DFT results

[r2SCAN+U] InAlCrF6 (C2): C11 = 68.8 GPa, C12 = 42.1 GPa, C13 = 21.5 GPa, C22 = 74.4 GPa, C23 = 20.7 GPa, C33 = 36.7 GPa
[r²SCAN] VPt6Zn (P4/mmm): C11 = 352 GPa, C12 = 193 GPa, C13 = 196 GPa, C33 = 343 GPa, C44 = 113 GPa, C66 = 117 GPa
[r²SCAN] Bi5Al2O12 (C2/m): C11 = 200 GPa, C12 = 103 GPa, C13 = 94.6 GPa, C22 = 226 GPa, C23 = 92.0 GPa, C33 = 194 GPa
[r²SCAN] ZnRh2O4 (Fd-3m): C11 = 275 GPa, C12 = 164 GPa, C44 = 68.3 GPa
[r²SCAN] Ta2GeC (P63/mmc): C11 = 322 GPa, C12 = 164 GPa, C13 = 178 GPa, C33 = 346 GPa, C44 = 195 GPa
[r²SCAN] Ni3PdGe4 (Pm): C44 = 71.8 GPa, C55 = 105 GPa, C66 = 100 GPa, C15 = -1.2 GPa, C25 = -2.8 GPa, C35 = 2.0 GPa
[r²SCAN] zinc-blende copper monobromide: C11 = 57.9 GPa, C12 = 45.4 GPa, C44 = 17.5 GPa; vs experiment: C11 = 43.5 GPa, C12 = 34.9 GPa, C44 = 14.7 GPa
[r²SCAN] YSc2Se3 (Immm): C44 = 24.4 GPa, C55 = 86.3 GPa, C66 = 24.6 GPa